Computed values

According to DFT (PBEsol), RbRhSe$_2$ (No. 166) has a K$_0$ of 58 GPa.

At the MACE-MPA-0 (machine-learned potential) level, FeNi$_5$ (No. 123) (remark: without LO-TO splitting) shows an ω$_{max}$(Γ) of 265 cm-1.

According to WC, CaCdBr$_2$ (No. 166) has a harmonic average of the effective mass of holes over crystal directions of 0.634 mₑ, an elastic modulus C$_{11}$ of 21.45 GPa, an elastic modulus C$_{12}$ of 4.72 GPa, an elastic modulus C$_{13}$ of 1.88 GPa and an elastic modulus C$_{33}$ of 15.28 GPa.

At the GW (G₀W₀@r²SCAN) level, AlB4N5 (I-4m2) (-2% uniaxial strain along [110]) shows a calculated bandgap of 4.47 eV.

At the PET-OMat-S (machine-learned potential) level, Ti$_2$GaP (No. 63) (remark: without LO-TO splitting) shows an ω$_{max}$(Γ) of 424 cm-1.

At the rigid-ion Morse (force field) level, SrZnO$_2$ (No. 166) (remark: doubtful: it relaxed to a cell whose proportions differ from the given one's by over 8%; without LO-TO splitting) shows an ω$_{max}$(Γ) of 792 cm-1.

At the AM05+SOC level, tetragonal YCuInGa4 (P4/mmm, #123) (remark: doubtful: it includes the strain energy of another functional's geometry) shows a formation energy per atom of -0.33 eV atom⁻¹.

At the DFT (PBEsol) level, Lu$_4$S$_2$TeSeH$_4$ (No. 12) (remark: doubtful) shows a CBM effective mass of 0.45 mₑ.